Computed values

InGa4Bi5 (I-4m2)
functional: HSE06
heat of formation: -0.04 eV per atom

TiSi2C3 (P63mc), +2% uniaxial strain along [0001]
functional: PBEsol
lowest optical phonon frequency at Γ (imaginary shown as negative): 44.24 cm⁻¹
direction-averaged lattice contribution to the thermal conductivity at 300 K: 112.2 W m⁻¹ K⁻¹
κL (⊥ c, 300 K): 145.5 W m⁻¹ K⁻¹
c-axis lattice thermal conductivity at 300 K: 45.55 W m⁻¹ K⁻¹
average κL at 300 K (isotopically pure): 125.0 W m⁻¹ K⁻¹

Zr2TiNb6 (Fmmm, orthorhombic), at 6 GPa
functional: PBEsol
volume per atom: 17.7 Å^3/atom

CuSiAsTe (R3m, rhombohedral)
functional: SevenNet-0 (machine-learned potential)
lowest optical phonon frequency at Γ (imaginary shown as negative): 42.58 cm⁻¹

TiOsIrAl (F-43m, cubic)
functional: PBEsol
remark: doubtful: the gap is so narrow that the bands may be crossed or inverted
computed bandgap energy: 0.04 eV

CaO2 (Pa-3)
functional: HSE06
lowest optical phonon frequency at Γ (imaginary shown as negative): 132.1 cm⁻¹

Ga3AlN3As (Pm, monoclinic), (001)-plane biaxial strain: +2.4%
functional: PBEsol
density of states within about 0.2 eV of the Fermi energy: 0.053 states/eV per atom
strain energy Es: 12.40 meV atom⁻¹
average in-plane stress (σxx + σyy)/2 (tensile > 0): 6.010 GPa

La3Cu2 (Fmmm)
functional: rev-vdW-DF2
computed bandgap energy: 0.00 eV

TaTiSi (Cmcm)
functional: MACE-MPA-0 (machine-learned potential)
heat of formation: -0.52 eV per atom

BeIn2SiN4 (I-42m, tetragonal)
functional: PET-OMAD-S (machine-learned potential)
bulk modulus: 165 GPa

Zr8AlGa (P4/m)
functional: r²SCAN
remark: without LO-TO splitting
highest-frequency Γ mode without LO–TO splitting: 242 cm⁻¹

GaBiTeSe (Cm, monoclinic)
functional: MACE-MPA-0 (machine-learned potential)
shear modulus (VRH average): 13.54 GPa
Hill Young's modulus EH: 34.74 GPa
largest normal-mode wavenumber at the simulation cell's Brillouin-zone center: 118.2 cm⁻¹
excess enthalpy over a mechanical mixture of R-3m GaBiTe2 and R-3m GaBiSe2: 8.877 meV atom⁻¹
Poisson's ratio νH in the Hill approximation: 0.283
longitudinal sound speed in the polycrystalline material: 2.574 km/s